Computed values

| formula | space group | system | method | remark | result |
|---|---|---|---|---|---|
| Fe2RbS3 | Cmcm, #63 | temperature: 300 K | r²SCAN | - | lattice thermal conductivity 1.6 W/(m·K); isotopically pure lattice thermal conductivity 1.6 W/(m·K); phonon thermal conductivity κph in grains of size 100 nm 1.3 W/(m·K); lattice contribution to the thermal diffusivity 1.0 mm²/s; isochoric heat capacity per unit volume 1.55 MJ/(m³ K); heat-capacity-weighted relative anharmonic linewidth (% of phonon frequency) 2.9 |
| HfCuTlSe3 | Cmcm, #63 | temperature: 300 K | r²SCAN | - | lattice thermal conductivity 0.91 W/(m·K); isotopically pure lattice thermal conductivity 0.91 W/(m·K); phonon thermal conductivity κph in grains of size 100 nm 0.82 W/(m·K); lattice contribution to the thermal diffusivity 0.54 mm²/s; isochoric heat capacity per unit volume 1.68 MJ/(m³ K); heat-capacity-weighted relative anharmonic linewidth (% of phonon frequency) 4.9 |
| Fe3Al2Si3 | P-1 | at 600 K | r²SCAN | - | lattice thermal conductivity 5.6 W/(m·K); isotopically pure lattice thermal conductivity 5.6 W/(m·K); phonon thermal conductivity κph in grains of size 100 nm 4.4 W/(m·K); lattice contribution to the thermal diffusivity 1.7 mm²/s; isochoric heat capacity per unit volume 3.29 MJ/(m³ K); heat-capacity-weighted relative anharmonic linewidth (% of phonon frequency) 1.7 |
| Li2TaNbO6 | R3 | at 300 K | r²SCAN | - | κL along a 4.4 W/(m·K); κ_lat (b axis) 4.4 W/(m·K); κph ∥ c 5.9 W/(m·K) |
| RuGa3 | P42/mnm | at 600 K | r²SCAN | - | κL along a 3.0 W/(m·K); κ_lat (b axis) 3.0 W/(m·K); κph ∥ c 2.7 W/(m·K) |
| NiBa2Te4O10Cl2 | P-1, #2 | temperature: 600 K | r²SCAN+U | - | κL along a 1.1 W/(m·K); κ_lat (b axis) 0.85 W/(m·K); κph ∥ c 1.3 W/(m·K) |
| AgGa5Se4S4 | P-42m | at 300 K | r²SCAN | - | lattice thermal conductivity 2.9 W/(m·K); isotopically pure lattice thermal conductivity 2.9 W/(m·K); phonon thermal conductivity κph in grains of size 100 nm 1.9 W/(m·K); lattice contribution to the thermal diffusivity 1.8 mm²/s; isochoric heat capacity per unit volume 1.62 MJ/(m³ K); heat-capacity-weighted relative anharmonic linewidth (% of phonon frequency) 1.6 |
| MgP4 (magnesium tetraphosphide) | P21/c, #14 | temperature: 300 K | r²SCAN | - | lattice thermal conductivity 7.7 W/(m·K); isotopically pure lattice thermal conductivity 7.7 W/(m·K); phonon thermal conductivity κph in grains of size 100 nm 4.8 W/(m·K); lattice contribution to the thermal diffusivity 4.4 mm²/s; isochoric heat capacity per unit volume 1.76 MJ/(m³ K); heat-capacity-weighted relative anharmonic linewidth (% of phonon frequency) 1.1 |
| UCa2Tl3Se6 | C2/m, #12 | temperature: 300 K | r²SCAN+rVV10 | - | κL along a 0.97 W/(m·K); κ_lat (b axis) 0.93 W/(m·K); κph ∥ c 0.83 W/(m·K) |
| Li7NbO6 | R3 | at 300 K | r²SCAN | - | lattice thermal conductivity 3.8 W/(m·K); isotopically pure lattice thermal conductivity 3.8 W/(m·K); phonon thermal conductivity κph in grains of size 100 nm 3.1 W/(m·K); lattice contribution to the thermal diffusivity 1.2 mm²/s; isochoric heat capacity per unit volume 3.24 MJ/(m³ K); heat-capacity-weighted relative anharmonic linewidth (% of phonon frequency) 4.7 |
| Al2Mg2Se4S | P-3m1, #164 | temperature: 600 K | r²SCAN+rVV10 | - | lattice thermal conductivity 2.6 W/(m·K); isotopically pure lattice thermal conductivity 2.6 W/(m·K); phonon thermal conductivity κph in grains of size 100 nm 2.1 W/(m·K); lattice contribution to the thermal diffusivity 1.4 mm²/s; isochoric heat capacity per unit volume 1.80 MJ/(m³ K); heat-capacity-weighted relative anharmonic linewidth (% of phonon frequency) 5.3 |
| CoPt3O8 | R-3m | at 300 K | r²SCAN+rVV10 | - | κL along a 140 W/(m·K); κ_lat (b axis) 140 W/(m·K); κph ∥ c 5.1 W/(m·K) |
| Cd5OS4 | I-4m2 | at 300 K | r²SCAN | - | lattice thermal conductivity 5.9 W/(m·K); isotopically pure lattice thermal conductivity 6.1 W/(m·K); phonon thermal conductivity κph in grains of size 100 nm 3.4 W/(m·K); lattice contribution to the thermal diffusivity 3.6 mm²/s; isochoric heat capacity per unit volume 1.64 MJ/(m³ K); heat-capacity-weighted relative anharmonic linewidth (% of phonon frequency) 1.3 |
| ZnCu2SiSe3S | Cm, #8 | temperature: 300 K | r²SCAN | - | lattice thermal conductivity 5.3 W/(m·K); isotopically pure lattice thermal conductivity 5.3 W/(m·K); phonon thermal conductivity κph in grains of size 100 nm 2.2 W/(m·K); lattice contribution to the thermal diffusivity 2.8 mm²/s; isochoric heat capacity per unit volume 1.88 MJ/(m³ K); heat-capacity-weighted relative anharmonic linewidth (% of phonon frequency) 2.4 |
| In4MnCuS8 | R3m, #160 | temperature: 600 K | r²SCAN | metallic, and in good metals electrons carry most of the heat; the lattice part leaves out scattering by electrons, so may be too high | lattice thermal conductivity 1.7 W/(m·K); isotopically pure lattice thermal conductivity 1.7 W/(m·K); phonon thermal conductivity κph in grains of size 100 nm 1.3 W/(m·K); lattice contribution to the thermal diffusivity 0.90 mm²/s; isochoric heat capacity per unit volume 1.90 MJ/(m³ K); heat-capacity-weighted relative anharmonic linewidth (% of phonon frequency) 6.7 |
| RuRhSrO6 | P312, #149 | temperature: 600 K | r²SCAN | - | lattice thermal conductivity 2.8 W/(m·K); isotopically pure lattice thermal conductivity 2.8 W/(m·K); phonon thermal conductivity κph in grains of size 100 nm 2.5 W/(m·K); lattice contribution to the thermal diffusivity 1.0 mm²/s; isochoric heat capacity per unit volume 2.81 MJ/(m³ K); heat-capacity-weighted relative anharmonic linewidth (% of phonon frequency) 4.0 |